Crystal, Space group, Case, Method, Result
YSc4N5, Immm, -1.5% biaxial strain in the (001) plane, DFT-PBE, cell length a 3.194 Å; cell parameter along the b axis 4.542 Å; c-axis length 16.37 Å; calculated density 4.736 g/cm3; mean nearest-neighbour distance 2.240 Å; shortest N–neighbor distance in the first coordination shell 2.226 Å
Eu5Ag19B6, P6/mmm, -, PBE+U, cell length a 5.914 Å; c-axis length 18.56 Å
AlPS4, P-42c, -, PBE+D3(BJ), cell length a 5.690 Å; c-axis length 8.672 Å; calculated density 2.203 g/cm3; mean nearest-neighbour distance 2.104 Å; shortest P–neighbor distance in the first coordination shell 2.072 Å; longest P bond length in the first coordination shell 2.072 Å
InGa2AlO6, Cm, uniaxial strain ε = +2% along [001], DFT-PBE, cell length a 12.47 Å; cell parameter along the b axis 3.127 Å; c-axis length 6.105 Å; calculated density 5.424 g/cm3; mean nearest-neighbour distance 1.907 Å; shortest Ga–neighbor distance in the first coordination shell 1.857 Å
Ga2Al2AsP3, Fmm2, -, DFT-PBEsol, cell length a 7.791 Å; cell parameter along the b axis 7.794 Å; c-axis length 11.01 Å; calculated density 3.589 g/cm3; mean nearest-neighbour distance 2.373 Å
NiPt, P3m1, +1.6% (11-20) biaxial strain, DFT-PBE, cell length a 2.732 Å; c-axis length 13.06 Å; calculated density 15.19 g/cm3; mean nearest-neighbour distance 2.595 Å; shortest Ni–neighbor distance in the first coordination shell 2.479 Å; longest Ni bond length in the first coordination shell 2.732 Å
lanthanum yttriate, P3m1, +2% (0001) biaxial strain, DFT-PBEsol, cell length a 3.855 Å; c-axis length 5.770 Å; calculated density 6.167 g/cm3; mean nearest-neighbour distance 2.313 Å; shortest La–neighbor distance in the first coordination shell 2.353 Å; longest La bond length in the first coordination shell 2.595 Å
GeBi2Te4, -, two-dimensional structure, DFT-PBE, cell length a 4.340 Å; mean nearest-neighbour distance 3.038 Å; thickness d from the bottommost to the topmost atom 11.33 Å